Calculated properties

Task: estimate the PBEsol on r2SCAN geometries result for substitutional tantalum on an copper site in a-Cu<sub>50</sub>Ta<sub>50</sub> (mean over sites) (remark: not checked against measurements; a learned potential made the glass; some hops differ from the host atom's; only 2 sites gave a value; sites were chosen for an easy hop of the host's atom).
Answer: solute–vacancy binding energy for an adjacent Cu vacancy (positive = attraction) 0.54 eV

Task: estimate the r2SCAN-D4//ωB97X-D3(BJ) result for the gas-phase dissociative electron attachment e⁻ + Hf(NMe2)2(OMe) → Hf(NMe2)(OMe)⁻ + NMe2 (remark: not checked against measurements).
Answer: 0 K thermochemical limit for the reaction 3.60 eV

Q: What does r2SCAN meta-GGA give for Mg/O co-doped Al<sub>0.67</sub>Sc<sub>0.33</sub>N (8.33% Mg on metal sites, 8.33% O on anion sites) constrained to the flat-layered hexagonal geometry (stress-free, one quasi-random Al28Sc16Mg4N44O4 cell) (remark: not checked against measurements)?
A: The relative energy (wurtzite phase = 0) is 74.6 meV per formula unit.

Task: estimate the r2SCAN with HSE06 band edges result for Ba on Pb's site in PbZrO3 in Pbam (on the 4h site with 8 O neighbours at a mean 2.73 Å, with the pure elements as reservoirs) (remark: not checked against measurements).
Answer: E<sub>form</sub> (E<sub>F</sub> at midgap) -4.30 eV and most stable charge state with the Fermi level at midgap 0.00 e

Q: What does RPBE give for CF on clean C54-TiSi<sub>2</sub>(001) (coverage 0.64 per nm², intact) (remark: not checked against measurements; may include a relaxation of the slab itself; the thin slab distorts; the surface is metastable, as it has a lower form; at best metastable, as a reacted form is lower in r2SCAN+rVV10)?
A: The binding energy to the surface (negative if bound) is -4.62 eV.

Task: estimate the DD-RSH-CAM result for Re on Ge's site in zinc-blende GeSi in F-43m.
Answer: closest rhenium–silicon distance, charge state 0 2.35 Å and off-centre displacement of the Re atom at charge 0 0.10 Å

Q: What does r2SCAN+rVV10 give for a C atom (in a molecule with no bond to the surface; bonded to H and 2 C; one of 5 alike) of intact adsorbed PhSH on am-Al<sub>2</sub>O<sub>3</sub> with a surface OH concentration of 7.2 per nm² (coverage 0.90 per nm²) (remark: one small patch, and a learned potential made the glass; the surface is metastable, as it has a lower form)?
A: The C-H bond distance is 1.08 Å, the bonded C–C distance is 1.39 Å and the vertical distance above the highest heavy atom of the adsorbate-free surface is 0.3 Å.

Q: What does optB88-vdW//r2SCAN+rVV10 give for HfCl4 adsorbed on a full inhibitor layer of aniline (bound by aniline → C6H6N* + ½ H2; 4.3 per nm²) on NiAl (110), bare (0.92 nm² cell) (remark: not checked against measurements)?
A: The ΔE<sub>ads</sub> for the molecularly adsorbed state (negative = stable) is -0.50 eV.

Task: estimate the r2SCAN meta-GGA result for m-phase HfO<sub>2</sub> (P21/c) containing yttrium at 6.25% and tantalum at 6.25% of all cations (stress-free, one quasi-random Hf28Y2Ta2O64 cell) (remark: not checked against measurements).
Answer: energy above the polar orthorhombic phase (Pca2_1) -53.9 meV per formula unit

Task: estimate the HSE06 on r2SCAN+rVV10 geometries result for O-for-N substitution at the (21-30) 180° domain wall of wurtzite-structure AlN (an IDB* with a kink every 2½ cells, whose step moves those kinks, at -2% biaxial strain across the polar axis, charge +1, one defect per 81 Å² of wall) (remark: not checked against measurements; uncorrected for its images' field, which can attract the wall).
Answer: E<sub>a</sub> for the wall step through the defect, easier direction 1.067 eV, ΔE‡ of the domain-wall step through the defect, harder direction 1.071 eV, overall migration barrier of the domain wall past the defect in the easier direction 1.401 eV and ΔE<sub>barrier</sub> for the DW to pass the defect, overall, harder direction 1.448 eV

Task: estimate the r2SCAN+rVV10 result for the reaction H(g) + H* → H2(g) (abstraction by a radical) at a surface P atom on H-passivated In<sub>0.5</sub>Ga<sub>0.5</sub>P(001) with a 2×2 reconstruction (one H on each dimer, 1.28 nm² cell) (remark: not checked against measurements; an electron probably moves on adsorption; one random arrangement of the alloy; the surface has already gained unpaired spins).
Answer: binding energy before reaction (negative if bound) -0.82 eV

Task: estimate the transition-state theory on rev-vdW-DF2//r2SCAN+rVV10 result for the reaction N-H* + Hf(NMe2)4 → N-Hf(NMe2)3* + HNMe2 (Hf(NMe2)4 = tetrakis(dimethylamido)hafnium) at a full inhibitor layer of (dimethylamino)trimethylsilane (bound by SiMe3(NMe2) + H* → SiC3H9* + C2H7N; 2.0 per nm²), less one molecule per cell, on β-Si<sub>3</sub>N<sub>4</sub>(0001) surface terminated with 6.0 OH nm⁻² and 6.0 NH nm⁻² (1.50 nm² cell, gas at 10 Pa) (remark: not checked against measurements; an unconfirmed saddle; other bonds change too; the slab has a lower form; with estimated vibrations).
Answer: log k (base 10, k in s⁻¹) for the surface reaction from the adsorbed state at 250 °C 0.1